1. MgPtO3 [P6322]: PBEsol theoretical energy gap 1.69 eV
2. C10H12Cl2AgN4O2 [P-1, triclinic]: HSE06+D3(BJ) (remark: doubtful: a missing or small moment may come from starting with too little spin, or none) theoretical energy gap 0.00 eV
3. Al5Ni4Rh [P3m1, trigonal], P = 2 GPa: AM05 theoretical energy gap 0.00 eV
4. Y2C3N6 [C2/m, monoclinic], biaxially strained by +2.4% in the (001) plane, cell otherwise fixed: DD-r²SCANH theoretical energy gap 4.38 eV
5. Ge4STe3 [R3m, rhombohedral], biaxially strained by +1% in the (0001) plane, cell otherwise fixed: PBEsol (remark: doubtful: the gap is so narrow that the bands may be crossed or inverted) theoretical energy gap 0.06 eV
6. Nb2SSeTe2 [P3m1, trigonal], P3m1-type order, 20% pairs of dissimilar atoms: r2SCAN theoretical energy gap 0.00 eV
7. AlCd2AgSe4 [P1, triclinic], P1-type order, 54% pairs of dissimilar atoms: HSEsol theoretical energy gap 0.71 eV
8. ZnAuAgSiTe4 [I-4, tetragonal]: HSE06 theoretical energy gap 0.63 eV
9. GaNiRu2Y4 [R-3m, rhombohedral], constrained to the Sc4Ru2NiGa lattice: r2SCAN theoretical energy gap 0.00 eV
10. Y4N2STe2 [C2/m], +1.6% uniaxial strain along [001], other dimensions held: HSE06 theoretical energy gap 1.57 eV
11. AlNi [P2_13, cubic]: HISS+SOC theoretical energy gap 0.00 eV; vs measured: AlNi (CsCl structure, Pm-3m): band gap 0 eV (metallic, no gap)
12. Co4V3HfSi4 [Pm, monoclinic]: r2SCAN theoretical energy gap 0.00 eV